Simulation summary

Formula; Symmetry; Case; Method; Result
Hf24MnSi15; Imm2; -; r²SCAN; volume per atom 18 Å^3/atom
Fe7Co4Ga; P4/mmm; (001) surface plane, slab: large; r²SCAN; "r²SCAN adsorption energy of H -0.49 eV; r²SCAN adsorption energy of S -3.05 eV; r²SCAN adsorption energy difference ΔE_H* − ΔE_S* 2.56 eV"
Ag2TeO3; P2_1/c; -; HSE06+D3; magnetization M 0.0 μB/atom
CaMo2O7; P2_1; Cu substituting for Ca; r2SCAN, against HSE06's band edges; "donor level below the CBM 4.22 eV; deepest-level depth for Cu 1.69 eV; acceptor level position above Ev 3.40 eV"
Be7Sn8GeAs16; I-4; -; r2SCANh; theoretical density 5.22 g/cm³
Ti4GeN2; P6_3/mmc; -; r²SCAN; volume per atom 13 Å^3/atom
CaSn(BO3)2; R-3; -; G0W0 from r2SCAN (with r2SCAN's spin-orbit coupling added); "calculated minimum direct band gap (G0W0+SOC) 7.37 eV; calculated difference between the direct and fundamental band gaps (G0W0+SOC) 0.35 eV"
Ti3Sn7O20; Cmmm; -; r²SCAN; volume per atom 12 Å^3/atom